First-principles data

## TiNbIn in I4mm, #107, at the lattice parameters of HfNbIn
HSE03 results
DOS near E<sub>F</sub> (about ±0.2 eV): 1.013 states/eV per atom
mean Fermi speed: 2.790 10⁵ m/s

## YBiS<sub>2</sub>Se in P2/m, #10
PET-OMAD-S+D3(BJ) (machine-learned potential) results
bulk modulus B<sub>0</sub>: 38 GPa